We ran GGA-PBEsol on an In-for-Ga substitution (site 2 of 3) in Ga6AlSb7 (space group Imm2) (1 in 12) and found that its substitution energy is 0.18 eV.
We ran r2SCAN meta-GGA on W substituting for Nb in Sr3Nb4O12 (space group Im-3) (1 in 8) (remark: doubtful) and found that its substitution energy is 2.37 eV.
When a La-for-Ba substitution in Ba4Ca5 (space group I4/mmm) (1 in 12) is calculated with HSE06 hybrid DFT, the substitution energy is 0.51 eV.
When In substituting for Ir in IrCo5Ni (space group I4mm) (1 in 5) is calculated with r2SCAN meta-GGA, the substitution energy is 0.04 eV.
When a Ga-for-Mg substitution (site 1 of 2) in Mg3MoN4 (space group Pmn2_1) (1 in 12) is calculated with r2SCAN meta-GGA, the substitution energy is 2.63 eV.
When a Sb-for-Ge substitution (site 2 of 3) in TiGe3O8 (space group Pmmm) (1 in 9) is calculated with optPBE-vdW (remark: doubtful: it includes the strain energy of another functional's geometry), the substitution energy is 1.69 eV.
We ran r²SCAN+rVV10 on an O-for-C substitution (next to 6 W) in Ti2W3C2N3 (space group P3m1) (1 in 8) (remark: doubtful: it includes the strain energy of another functional's geometry) and found that its substitution energy is 0.64 eV.
When a Si-for-P substitution (site 3 of 4) in InAl6P4As3 (space group R3m) (1 in 12) is calculated with GGA-PBEsol (remark: doubtful: it relaxed to a cell whose proportions differ from the given one's by over 8%), the substitution energy is 2.19 eV.
We ran HSE06 hybrid DFT on a Cu-for-Zn substitution (site 1 of 3) in ordered Cd0.625Zn0.375Se0.75Te0.25 (space group R3m) (1 in 9) (remark: doubtful: it includes the strain energy of another functional's geometry) and found that its substitution energy is 1.52 eV.
We ran HSE06 hybrid DFT on an Ag-for-Pd substitution (site 3 of 3) in Y3Pd2Cu (space group P-3m1) (1 in 12) and found that its substitution energy is 1.42 eV.
We ran HSE06 hybrid DFT on a Co-for-Ir substitution (4-fold site) in Y2Ir3PdGa4 (space group C222) (1 in 9) and found that its substitution energy is 1.70 eV.
When Al substituting for Ga in AgCd2GaTe4 (space group I-42m) (1 in 4) is calculated with SevenNet-l3i5 (machine-learned potential), the substitution energy is -0.32 eV.
We ran HSE06+D3(BJ) on Si substituting for Sn (site 2 of 4) in Sn4GeS4Se6 (space group P3m1) (1 in 12) (remark: doubtful: it includes the strain energy of another functional's geometry) and found that its substitution energy is 0.01 eV.
When a Nb-for-Ta substitution in TaRuPd2 (space group P4/mmm) (1 in 8) is calculated with r2SCAN meta-GGA, the substitution energy is 0.22 eV.
We ran PET-OMat-S (machine-learned potential) on Al substituting for Ge in chalcopyrite CdGeAs2 (space group I-42d) (1 in 10) and found that its substitution energy is -0.76 eV.
When a Co-for-Ni substitution in MgNi2P2 (space group I4/mmm) (1 in 10) is calculated with AM05 (remark: doubtful: it includes the strain energy of another functional's geometry), the substitution energy is -0.09 eV.
We ran PET-MAD-S 1.6 (machine-learned potential) on Sn substituting for Sb (4-fold site) in Sr2Ir4InSb3 (space group C222) (1 in 9) and found that its substitution energy is 0.12 eV.
We ran r²SCAN+D3(BJ) on an As-for-Te substitution (site 1 of 2) in ordered InTe0.5Se0.25S0.25 (space group R3m) (1 in 8) and found that its substitution energy is 1.22 eV.
We ran SevenNet-0 (machine-learned potential) on a Sb-for-Si substitution in monoclinic Cu2SiS3 (1 in 6) and found that its substitution energy is 1.28 eV.
When an Ir-for-Rh substitution in TiRhCo2 (space group P4/mmm) (1 in 8) is calculated with r2SCAN meta-GGA (remark: doubtful: a missing or small moment may come from starting with too little spin, or none), the substitution energy is -0.32 eV.
We ran GGA-PBEsol on a Pt-for-Nb substitution in A15 Nb3Au (1 in 24) and found that its substitution energy is -0.87 eV.
When a Se-for-S substitution (site 2 of 2) in ordered Cd0.5Hg0.5S (space group Pna2_1) (1 in 16) is calculated with r2SCAN meta-GGA, the substitution energy is 0.07 eV.
We ran PET-OMat-S (machine-learned potential) on Eu substituting for Sr in SrLa4 (space group I4/mmm) (1 in 5) and found that its substitution energy is -0.15 eV.
When a Ta-for-Au substitution in L12-ordered Au3Cu (1 in 24) is calculated with r²SCAN+D3(BJ)-ATM, the substitution energy is 0.62 eV.